With r2SCAN with spin–orbit coupling + Boltzmann transport with a constant mean free path, we obtain for L12 Ni3Ge in Pm-3m (r2SCAN structure) (remark: not checked against measurements) a transverse orbital magnetoresistance Δρ/ρ (averaged over three axes, with field times mean free path at 100 T nm) of 0.74 %, a transverse orbital magnetoresistance Δρ/ρ (averaged over three axes, with field times mean free path at 1000 T nm) of 33 %, a longitudinal orbital magnetoresistance Δρ/ρ (averaged over three axes, with field times mean free path at 100 T nm) of 0.12 % and a longitudinal orbital magnetoresistance Δρ/ρ (averaged over three axes, with field times mean free path at 1000 T nm) of 2.5 %.
Calculations on LiLaSn2 in Cmcm (r2SCAN structure, axes c < a < b) with LAK + Boltzmann transport with a constant mean free path (remark: not checked against measurements) yield a transverse orbital magnetoresistance Δρ/ρ (averaged over three axes, with field times mean free path at 100 T nm) of 4.0 %, a transverse orbital magnetoresistance Δρ/ρ (averaged over three axes, with field times mean free path at 1000 T nm) of 82 %, a longitudinal orbital magnetoresistance Δρ/ρ (averaged over three axes, with field times mean free path at 100 T nm) of 3.2 % and a longitudinal orbital magnetoresistance Δρ/ρ (averaged over three axes, with field times mean free path at 1000 T nm) of 44 %.
With LAK + Boltzmann transport with a constant mean free path, we obtain for TiCr2 in Fd-3m (r2SCAN structure) (remark: not checked against measurements) a transverse orbital magnetoresistance Δρ/ρ (averaged over three axes, with field times mean free path at 100 T nm) of 0.56 %, a transverse orbital magnetoresistance Δρ/ρ (averaged over three axes, with field times mean free path at 1000 T nm) of 22 %, a longitudinal orbital magnetoresistance Δρ/ρ (averaged over three axes, with field times mean free path at 100 T nm) of 0.087 % and a longitudinal orbital magnetoresistance Δρ/ρ (averaged over three axes, with field times mean free path at 1000 T nm) of 3.5 %.
Calculations on Co2Al9 in P2_1/c (r2SCAN-relaxed structure, a < b < c) with PBEsol + Boltzmann transport with a constant mean free path (remark: not checked against measurements) yield a transverse orbital magnetoresistance Δρ/ρ (averaged over three axes, with field times mean free path at 100 T nm) of 3.3 %, a transverse orbital magnetoresistance Δρ/ρ (averaged over three axes, with field times mean free path at 1000 T nm) of 70 %, a longitudinal orbital magnetoresistance Δρ/ρ (averaged over three axes, with field times mean free path at 100 T nm) of 1.8 % and a longitudinal orbital magnetoresistance Δρ/ρ (averaged over three axes, with field times mean free path at 1000 T nm) of 32 %.
Calculations on CsCu4S3 in P4/mmm (r2SCAN-optimized geometry) with HSE06 + Boltzmann transport with a constant mean free path (remark: not checked against measurements) yield a transverse orbital magnetoresistance Δρ/ρ (averaged over three axes, with field times mean free path at 100 T nm) of 1.1 %, a transverse orbital magnetoresistance Δρ/ρ (averaged over three axes, with field times mean free path at 1000 T nm) of 43 %, a longitudinal orbital magnetoresistance Δρ/ρ (averaged over three axes, with field times mean free path at 100 T nm) of 0.97 % and a longitudinal orbital magnetoresistance Δρ/ρ (averaged over three axes, with field times mean free path at 1000 T nm) of 21 %.
Calculations on WNiP in P-62m (r2SCAN structure) with r2SCAN + Boltzmann transport with a constant mean free path (remark: not checked against measurements) yield a transverse orbital magnetoresistance Δρ/ρ (averaged over three axes, with field times mean free path at 100 T nm) of 0.87 %, a transverse orbital magnetoresistance Δρ/ρ (averaged over three axes, with field times mean free path at 1000 T nm) of 26 %, a longitudinal orbital magnetoresistance Δρ/ρ (averaged over three axes, with field times mean free path at 100 T nm) of 0.27 % and a longitudinal orbital magnetoresistance Δρ/ρ (averaged over three axes, with field times mean free path at 1000 T nm) of 6.5 %.
With LAK + Boltzmann transport with a constant mean free path, we obtain for NbRh3 in P6_3/mmc (r2SCAN-optimized geometry) (remark: not checked against measurements) a transverse orbital magnetoresistance Δρ/ρ (averaged over three axes, with field times mean free path at 100 T nm) of 2.2 %, a transverse orbital magnetoresistance Δρ/ρ (averaged over three axes, with field times mean free path at 1000 T nm) of 35 %, a longitudinal orbital magnetoresistance Δρ/ρ (averaged over three axes, with field times mean free path at 100 T nm) of 0.44 % and a longitudinal orbital magnetoresistance Δρ/ρ (averaged over three axes, with field times mean free path at 1000 T nm) of 5.6 %.
With LAK + Boltzmann transport with a constant mean free path, we obtain for TaPd in P4/nmm (r2SCAN-optimized geometry) (remark: not checked against measurements) a transverse orbital magnetoresistance Δρ/ρ (averaged over three axes, with field times mean free path at 100 T nm) of 0.61 %, a transverse orbital magnetoresistance Δρ/ρ (averaged over three axes, with field times mean free path at 1000 T nm) of 23 %, a longitudinal orbital magnetoresistance Δρ/ρ (averaged over three axes, with field times mean free path at 100 T nm) of 0.20 % and a longitudinal orbital magnetoresistance Δρ/ρ (averaged over three axes, with field times mean free path at 1000 T nm) of 8.5 %.